Within PBEsol + Landauer transport, substitutional Mn on the Ni site at the Σ7(321)[-111] symmetric tilt grain boundary in CsCl-type NiAl (1.09 solute atoms per nm²) (remark: the same calculation in r2SCAN missed its lab check on pure metals' clean boundaries; what a magnetic solute adds depends strongly on the functional; may not be converged) is found to have a specific resistance added to the clean boundary's of 0.080 fΩ m², a specific resistance of 0.789 fΩ m², a mean electron reflection probability of 45.3 % and a Landauer conductance per area of 0.5737 ×10¹⁵ S/m².
The band of the C-C stretch of CH3 bonded to C (mixed with the rock of CH3 bonded to C; skeletal bend at S bonded to C and two Hf; the higher in wavenumber of 2 such; one mode per cell) at the reacting site after the step OH* + EtSH → SEt* + H2O on hydroxylated (-111) surface of monoclinic HfO2 with 2.3 terminal OH/nm² and 2.3 bridging OH/nm² (1.3 nm² cell) was studied in DFT-PBEsol (remark: such values missed their lab check in r2SCAN+rVV10; the product may have lower forms), where its harmonic wavenumber equals 1048 cm-1.
Within HSE06-D3(BJ)//r2SCAN+rVV10 with a CCSD(T) cluster correction, the reaction O-SnBr3* + H2O → O-SnBr2(OH)* + HBr (co-reactant's ligand exchange; following O-H* + SnBr4 → O-SnBr3* + HBr; the grafted Sn is bonded to one O of the surface) on α-cristobalite SiO2(101) with a single-silanol surface concentration of 4.9 × 10¹⁴ cm⁻² (1.63 nm² cell) (remark: not checked against measurements) is found to have an adsorption energy before reaction (negative if bound) of -0.87 eV, a reaction energy (from the separated reactants to the separated products) of 0.56 eV, a reaction energy (from the separated reactants to the adsorbed products, before desorption) of 0.16 eV and a desorption energy of the gaseous product of 0.40 eV.
Within PBEsol on HSE06 geometries, the Sc-vacancy pair (Sc_Si–V_C) in 4H-silicon carbide (4H polytype, charge -2, spin 1/2, on the hexagonal site of C and the quasi-cubic site of Si, about Cs symmetry, nucleus: Si with 3 C at 1.90 to 1.95 Å, 2.73 Å from the atom with the most spin, mean of 2 alike) is found to have a net spin on the atom (in its Voronoi cell) of 0.189 electrons.
Within PBEsol on r2SCAN+rVV10 geometries, a metal-ferroelectric-metal stack of (111)-oriented Pca2_1 Hf0.5Zr0.5O2 and Pt(111) electrodes at zero bias (6 cation planes thick, ordered alloy, fcc Pt strained to fit the film, abrupt single-domain model, polarization counted from cubic fluorite, with Nb in place of all the outermost cations and 1/2 O added for each outermost cation at its top interface) (remark: not checked against measurements; an electrode reconstructed; rough, as the potential in the film isn't linear; such voltages were far off in lab checks, mostly with the wrong sign) is found to have a built-in voltage (top electron barrier minus bottom, at zero displacement field) of -0.44 V.
Within r2SCAN on HSE06 geometries, the Ga-Ta pair (Ga_Zr–Ta_Zr) in monoclinic zirconium dioxide (charge +1, spin 1/2, about C1 symmetry, nucleus: O with 3 Zr at 2.04 to 2.18 Å, 2.93 Å from the atom with the most spin) (remark: a lower, rearranged state exists) is found to have a quadrupole coupling eQVzz/h of ¹⁷O of -1.03 MHz and a net spin on the atom (in its Voronoi cell) of 0.033 electrons.
Within DFT-r2SCAN, magnesium at the [1-10] tilt Σ11 (332) symmetric coincidence-site-lattice grain boundary in FCC Al (one solute atom per 1.12 nm²) (remark: not checked against measurements) is found to have a free-surface segregation energy from a substitutional site in bulk Al (negative if bound) (solute left where the cleavage finds it) of -0.26 eV.
Within r2SCAN+rVV10, the reaction Si-N + HBr → Si-Br + H-N of one molecule with one Si-N bond in amorphous phase of Si4O5N2 (mean over 3 typical bonds) (remark: barely checked against measurements; a learned potential made the glass; probably about 0.2 eV too low, to judge by coupled cluster on molecules; many such bonds gave no path; at some sites the attacked bond doesn't fully break) is found to have a transition-state energy (relative to the free gas and the empty glass) of 1.66 eV and an activation barrier (from the molecule's lowest state beside the bond) of 1.66 eV.
Within DFT (LDA), antipolar orthorhombic (Pbca) Hf0.5Zr0.5O2 with Ba on 3.12% of the cation sites and compensating vacancies on 1.56% of the O sites (clamped to the polar phase's (001) plane at -3% biaxial strain, in its own lowest orientation, one quasi-random Zr16Hf15BaO63 cell) (remark: not checked against measurements) is found to have a shortest edge of the pseudocubic cell of 4.849 Å, a middle edge of the pseudocubic cell of 5.061 Å and a longest edge of the pseudocubic cell of 5.261 Å.
Within RPBE, a dangling bond on Si bonded to two C and one O, near the interface between SiO2 and the underlying 3C-SiC(001) (0.7 Å into the 3C-SiC from interface 1, total charge 0, reaction: Si• + H2 → Si-H + H) (remark: one path at one site in one model; the same calculation in HSE06 missed its lab check) is found to have a forward barrier of 0.86 eV.
Within ωB97M-V without VV10//ωB97X-D3(BJ), gaseous WO2(OtBu)2 (name: bis(tert-butoxo)dioxotungsten) (remark: not checked against measurements) is found to have a mean static electronic polarizability of 22.4 Å³.
Within DFT-r2SCAN, an interstitial Mn atom in cubic boron phosphide (remark: this charge state isn't settled) is found to have a Bader charge of the Mn atom (defect charge +1) of 0.59 e and a Bader charge of the Mn atom (defect charge 0) of 0.58 e.
Within r2SCAN+rVV10//rev-vdW-DF2, the reaction Ru(cymene)(chd)* → Ru(chd)* + cymene* on Ru(10-15) precovered with 5.9 NH per nm² (1.69 nm² cell, chd: 1,3-cyclohexadiene, cymene: p-cymene) (remark: the same calculation in rev-vdW-DF2 missed its lab check on clean surfaces' barriers; the layer rearranges into a higher form than its reference, and a lower one may exist; an adsorbate's ring lies on the surface, and has nearly left its metal; an adsorbed state may be short-lived; the barrier may be far too high, as the path may not begin at the reactant's lowest pose; the search may have missed a lower arrangement of the layer) is found to have an activation barrier from the adsorbed reactant of 1.24 eV.
a shorted capacitor of polar (Pca21) Hf0.5Zr0.5O2 (111) between Ir(111) electrodes (6 cation planes thick, ordered alloy, fcc Ir strained to fit the film, abrupt single-domain model, polarization counted from cubic fluorite, with 1/2 H added for each outermost cation at its top interface) was studied in PBEsol with a finer k-mesh on r2SCAN+rVV10 geometries (remark: not checked against measurements), where its energy difference between the polarities (polarized up minus down) equals 0.02 J/m².
Within PBEsol on r2SCAN geometries, Zn impurity in ruthenium monosilicide in Pm-3m (rich limits set by the pure elements or spontaneous vacancies, ignoring other compounds) (remark: not checked against measurements) is found to have an equilibrium activation energy of diffusion as an interstitial, from its most stable site (Ru-rich) of 7.80 eV and an equilibrium activation energy of diffusion as an interstitial, from its most stable site (Si-rich) of 6.88 eV.
tetragonal P4mm PbTiO3 (001) grown on a SrO-terminated SrRuO3(001) bottom electrode and capped with an Ag(001) top electrode, in short circuit (17 cation planes thick, ending in TiO2, cubic perovskite SrRuO3 and fcc Ag strained to fit the film, abrupt single-domain model, polarized away from the top interface) was studied in r2SCAN+rVV10 (remark: not checked against measurements), where its mean out-of-plane polar cation-anion offset in the bulk equals 0.41 Å.
the TaN(10-11) surface reaction Ta(NH2)I5* → Ta(NH)I5* + H* (ε phase, N-terminated slab) was studied in rev-vdW-DF2 (remark: this method puts whole depositions too far uphill; a pose with a barely broken bond is lower), where its reaction energy (each species adsorbed separately) equals -0.78 eV.
the P-doped Σ9 (114)[1-10] symmetric tilt grain boundary in bcc W (interstitial, 1.17 solute atoms per nm²) was studied in PBEsol + Landauer transport (remark: the same calculation in r2SCAN missed its lab check on pure metals' clean boundaries; may not be converged), where its specific resistance added to the clean boundary's equals 0.090 fΩ m², its specific resistance equals 1.32 fΩ m², its mean electron reflection probability equals 55.7 % and its Landauer conductance per area equals 0.4225 ×10¹⁵ S/m².
Within G0W0@r2SCAN + r2SCAN relaxation energies, Au on W's site in WO3 in P21/c (remark: spin-orbit coupling matters here, and is left out; less sure for a partly filled d or f shell; the host's gap is unsure; not converged with the cell's size; not checked against measurements) is found to have a transition level above valence band (0/-1) of 1.21 eV.
O diffusion in bulk Mo was studied in RPBE (remark: the same calculation in r2SCAN missed its lab check; the path in the bulk is nearly flat, and its top is unsure), where its activation energy including any defect formation equals 0.10 eV.
hydroxylated β-Ga2O3(010), with 5.8 terminal OH and 5.8 bridging OH per nm², after adsorbing 2.9 HF per nm² (1.37 nm² cell) was studied in r2SCAN+rVV10 (remark: from a provisional projection; the starting surface has a lower form), where its mean ICOHP of the intact back bonds to O before the modification (surface Ga bonded to 1 F of the added atoms) equals -4.82 eV and its mean ICOHP of the intact back bonds to O after the modification (surface Ga bonded to 1 F of the added atoms) equals -4.59 eV.
the reaction SiI3N(C(CH3)(NCH3))(CH3)* → Me-amd* + SiI3* on Co/Si-terminated CoSi2(110) (Me-amd: N,N'-dimethylacetamidinate) was studied in optB88-vdW//rev-vdW-DF2 (remark: the same calculation in rev-vdW-DF2 missed its lab check; the saddle is mainly another motion than the bond's breaking; further bonds break past the saddle), where its energy of the transition state relative to the gas-phase reactant equals -0.79 eV.
Within r2SCAN+rVV10, the band of the twist of NH2 bonded to Hf and Si (mixed with the wag of NH2 bonded to Hf and Si; one mode per cell) at the reacting site after the step N-H* + HfI4 → N-HfI3* + HI on β-Si3N4(0001) with 6.0 NH2 and 6.0 NH per nm² (1.5 nm² cell) (remark: such values missed their lab check in r2SCAN+rVV10; the product may have lower forms) is found to have a harmonic wavenumber of 971 cm-1.
Sn(NMe2)4 adsorbed on GaN(0001), with OH on three in four of the top Ga atoms and H2O on the rest (coverage 0.95 per nm², intact) was studied in r2SCAN+rVV10 (remark: the slab has an unscreened polarization field; the surface is metastable, as it has a lower form), where its deformation energy of the surface equals 0.15 eV, its deformation energy of the adsorbate equals 0.21 eV, its interaction energy of the deformed adsorbate and surface equals -1.34 eV and its nonlocal dispersion term of the adsorption energy equals -0.66 eV.
The reaction Hf* + 4 F* + 2 H2O(g) → Hf vacancy + HfF2(OH)2(g) + 2 HF(g) at a top Hf atom (originally bonded to 6 F; already out on the surface, 6.3 Å from its lattice site) on fluorinated m-HfO2(-111), F areal density 18.3 × 10¹⁴ cm⁻² (in a rebuilt form of the surface, 1.31 nm² cell) was studied in RPBE//r2SCAN+rVV10 (remark: r2SCAN+rVV10 missed its lab check on which materials etch; the surface has many rebuilt forms, and lower ones may exist; the surface is metastable, as it has a lower form), where its overall reaction energy per atom removed equals 2.02 eV.
Within RPBE//r2SCAN+rVV10, the etch step (*Ge)2Ge(OH)2 + H2O(g) + NH3(g) → (*Ge)Ge(OH)3 + *GeH + NH3(g) (H2O breaking the Ge-Ge back bond, with NH3 as the proton's relay; once the site has reacted with 1 H2O) on H/Ge(111) at a coverage of one H on every top-layer Ge atom (1.25 nm² cell) (remark: r2SCAN+rVV10 missed its lab check on barriers; a higher saddle may lie on the way; the saddle covers only a later part of the step; the saddle covers only part of the step) is found to have a reverse barrier (from the adsorbed products) of 1.14 eV.
substitutional Cl on the Co site at the coincidence-site interface of Si-terminated CoSi2(111) and Ta-terminated WC-structured TaN(0001) (substituting on the most open Co site, one solute atom per 0.86 nm², matched at 7:12 surface cells, rotated by 10.9°, TaN strained by -2.2% and -2.2%) was studied in DFT-r2SCAN (remark: not checked against measurements; an idealized interface, with no sites tried inside the TaN), where its segregation energy from a substitutional site in bulk CoSi2 (negative if bound) equals -0.21 eV.
Cr on Zn's site in wurtzite ZnO in P63mc (charge +1, spin 3/2, about Cs symmetry) was studied in r2SCAN on HSE06 geometries, where its net spin on all the Cr atoms equals 2.73 electrons, its net spin on all the O atoms equals 0.21 electrons and its net spin on all the Zn atoms equals 0.07 electrons.
Within optB86b-vdW on r2SCAN geometries, vacancy-assisted Au migration in rhodium silicide in Pnma (on Si's site, paired with a vacancy of Si, axes b < a < c) (remark: not checked against measurements) is found to have a solute-vacancy binding energy (positive if they attract) of 0.52 eV.
Zn on Al's site next to a vacancy of Al in alpha-Al2O3 in R-3c (charge -2, spin 1, about C1 symmetry, nucleus: O with 4 Al at 1.85 to 2.08 Å, 2.29 Å from the atom with the most spin) was studied in PBEsol on HSE06 geometries, where its isotropic ¹⁷O hyperfine coupling a equals -11.7 MHz, its axial ¹⁷O hyperfine coupling b (A∥ = a + 2b) equals -10.9 MHz, its quadrupole coupling eQVzz/h of ¹⁷O equals 3.08 MHz and its net spin on the atom (in its Voronoi cell) equals 0.133 electrons.
(La, W) co-doped monoclinic HfO2 (P21/c) with 6.25% La and 3.12% W on the cation sites (stress-free, one quasi-random Hf29La2WO64 cell) was studied in DFT-PBEsol (remark: not checked against measurements), where its mean optical permittivity equals 5.04.
Y_Mo with an adjacent Te vacancy in freestanding single-layer 2H-MoTe2 was studied in r2SCAN+rVV10 (remark: not checked against measurements), where its binding energy (positive if they attract) (between neutral defects) equals 0.80 eV.